{"formula": "BaSnO₃/PbHfO₃ heterojunction grown on PbHfO₃(001)", "xc": "a dielectric-dependent hybrid+SOC", "remark": "this method failed a lab check: barrier for electrons", "conduction band offset of PbHfO₃ with respect to BaSnO₃ [eV]": 1.52}
{"formula": "Sn(101)/MoB(001) junction, lattice match 2", "xc": "r²SCAN+rVV10", "W_sep [J/m²]": 2.14, "shortest nearest-neighbor distance across the interface [Å]": 2.47, "ΔΦ (Sn relative to MoB) [eV]": -0.233}
{"formula": "PbSe(111)/Bi₂O₂Se(103) junction", "xc": "r²SCAN+rVV10", "W_sep [J/m²]": 0.348, "shortest nearest-neighbor distance across the interface [Å]": 2.39, "interface dipole Δ [eV]": 0.281}
{"formula": "cubic GaN(110)/Rb₂S₅(001) heterojunction", "xc": "r²SCAN+rVV10 with HSE06 band edges", "valence band offset of GaN with respect to Rb₂S₅ [eV]": 0.186, "conduction band offset of GaN with respect to Rb₂S₅ [eV]": 0.433}
{"formula": "TaP(101) on RbCaF₃(100)", "xc": "r²SCAN+rVV10 with HSE06 band edges", "remark": "this method failed a lab check: a barrier's change between two metals on one substrate", "n-type Schottky barrier [eV]": 2.67, "p-type Schottky barrier [eV]": 6.05}
{"formula": "Ag(111)/NbSe₂(0001) junction", "xc": "r²SCAN+rVV10", "W_sep [J/m²]": 1.22, "shortest nearest-neighbor distance across the interface [Å]": 2.64, "ΔΦ (Ag relative to NbSe₂) [eV]": -1.29}
{"formula": "P-3m1 TiS2(0001) on Fm-3m MgO(100)", "xc": "r²SCAN+rVV10", "W_sep [J/m²]": 0.446, "shortest nearest-neighbor distance across the interface [Å]": 2.87, "interface dipole Δ [eV]": 0.590}
{"formula": "bilayer with MoSi₂N₄ on top of WSTe", "xc": "r²SCAN+rVV10 with HSE06 band edges", "remark": "this method failed a lab check: barrier for holes", "valence band offset of WSTe with respect to MoSi₂N₄ [eV]": 1.42}